Calculations on hexagonal MgCu₅ intermetallic in P6/mmm with DFT-LDA yield an electronic density of states near the Fermi level (within about 0.2 eV) of 0.322 states/eV per atom. With GW (G0W0 from PBEsol), we obtain for TiNb2Ru in F-43m (at 9 GPa) an electronic density of states near the Fermi level (within about 0.2 eV) of 0.943 states/eV per atom and an avg. Fermi velocity v_F of 4.528 10⁵ m/s. With r2SCAN meta-GGA, we obtain for rhombohedral copper silicide Cu₅Si in R32 an electronic density of states near the Fermi level (within about 0.2 eV) of 0.273 states/eV per atom, an orientationally averaged unscreened plasma frequency of 6.661 eV, an ab-plane unscreened plasma frequency of 6.643 eV, an intraband plasma frequency ω_p (E ∥ c) of 6.698 eV, an orientationally averaged ρλ figure of merit of 9.687 10⁻¹⁶ Ω m² and a resistivity–mean free path product in the basal plane of 9.293 10⁻¹⁶ Ω m². Calculations on trigonal zinc nickel antimonide ZnNiSb₂ in P3̄m1 with r2SCAN meta-GGA yield an electronic density of states near the Fermi level (within about 0.2 eV) of 0.382 states/eV per atom, an avg. Fermi velocity v_F of 6.165 10⁵ m/s, an orientationally averaged unscreened plasma frequency of 4.913 eV, an ab-plane unscreened plasma frequency of 5.138 eV, an intraband plasma frequency ω_p (E ∥ c) of 4.428 eV and an orientationally averaged ρλ figure of merit of 15.41 10⁻¹⁶ Ω m². Calculations on monoclinic Ga2 In1 N1 Sb2 in Cm with r2SCAN-L yield an electronic density of states near the Fermi level (within about 0.2 eV) of 0.152 states/eV per atom. Calculations on Ta3NbMo2 in P4/mmm with r2SCAN+rVV10 yield an electronic density of states near the Fermi level (within about 0.2 eV) of 0.936 states/eV per atom. With DFT (PBEsol), we obtain for Co2NiSn4 in R-3m an electronic density of states near the Fermi level (within about 0.2 eV) of 0.610 states/eV per atom, a G_VRH of 54.48 GPa, a VRH Young's modulus of 142.2 GPa, a C11 of 176.4 GPa, a C12 of 97.84 GPa and a C13 of 91.43 GPa. With DFT-LDA, we obtain for tetragonal ScNi₂Ga₂ intermetallic in I4/mmm an electronic density of states near the Fermi level (within about 0.2 eV) of 0.684 states/eV per atom. Calculations on Ge2SiC in P-4m2 (at 6 GPa) with HSE06 hybrid DFT yield an electronic density of states near the Fermi level (within about 0.2 eV) of 0.014 states/eV per atom. Calculations on Ba in Im-3m (+1.5% biaxial strain in the (001) plane) with HSEsol yield an electronic density of states near the Fermi level (within about 0.2 eV) of 1.071 states/eV per atom, an avg. Fermi velocity v_F of 4.339 10⁵ m/s, a total energy per atom referenced to zero strain of 1.085 meV atom⁻¹ and an average in-plane stress (σ_xx + σ_yy)/2 (tensile > 0) of 0.173 GPa. With HSE06 hybrid DFT, we obtain for hexagonal Sc₃Co intermetallic in P6₃/mmc (at the lattice parameters of Sc₃Sn) (remark: doubtful: the cells may be in different spin or electronic states, so their differences needn't come from the stated change) an electronic density of states near the Fermi level (within about 0.2 eV) of 0.845 states/eV per atom. Calculations on W6Ge2P in P-62m with vdW-DF-cx yield an electronic density of states near the Fermi level (within about 0.2 eV) of 0.774 states/eV per atom. With BLYP, we obtain for cubic Nb₆AlGa intermetallic in Pm3̄ an electronic density of states near the Fermi level (within about 0.2 eV) of 1.402 states/eV per atom. With mBEEF, we obtain for tetragonal Nb₅Mo₃ intermetallic in P4/mmm (pressure: 6 GPa) an electronic density of states near the Fermi level (within about 0.2 eV) of 0.671 states/eV per atom. Calculations on orthorhombic scandium silicide ScSi in Cmcm (at the lattice parameters of YSi) with r2SCAN meta-GGA yield an electronic density of states near the Fermi level (within about 0.2 eV) of 0.567 states/eV per atom and an avg. Fermi velocity v_F of 4.019 10⁵ m/s. With DFT (PBEsol), we obtain for cubic MnNi₇ intermetallic in Fm3̄m (under biaxial strain of -1.5% in the (001) plane) an electronic density of states near the Fermi level (within about 0.2 eV) of 1.254 states/eV per atom, a spin polarization ratio near the Fermi energy of -53.00 %, a maximum local spin moment of 3.116 μ_B, a total energy per atom referenced to zero strain of 4.593 meV atom⁻¹ and an average in-plane stress (σ_xx + σ_yy)/2 (tensile > 0) of -4.675 GPa.